DFT (PBE) run on Tl3BiF6 (space group Fm-3m, #225), under 1 GPa finished: hole conductivity effective mass (directional harmonic mean) = 0.381 mₑ
DFT (PBEsol) run on Ta3VS10 (space group Amm2) (remark: doubtful) finished: hole conductivity effective mass (directional harmonic mean) = 0.723 mₑ
r2SCAN+D3(BJ) run on HfSn2S5Se (space group P3m1, #156) finished: hole conductivity effective mass (directional harmonic mean) = 0.585 mₑ
revPBE+D3(BJ) run on Si2N2O (space group Cmc2_1, #36), -0.5% biaxial strain parallel to (001) (remark: doubtful) finished: hole conductivity effective mass (directional harmonic mean) = 1.772 mₑ
RPBE run on LaBiGa2O6 (space group P4/mmm, #123) (remark: doubtful) finished: hole conductivity effective mass (directional harmonic mean) = 1.344 mₑ
DFT (PBE) run on GeZr2O6 (space group C2, #5), +1.5% axial strain along [001] at fixed cross-section (remark: doubtful) finished: hole conductivity effective mass (directional harmonic mean) = 3.927 mₑ
vdW-DF-C09 run on ScTaO4 (space group Pc, #7), under 6 GPa (remark: doubtful) finished: hole conductivity effective mass (directional harmonic mean) = 1.742 mₑ
PBE+D3(BJ) run on BaSr2MgGe2O8 (space group P-3m1) (remark: doubtful) finished: hole conductivity effective mass (directional harmonic mean) = 1.772 mₑ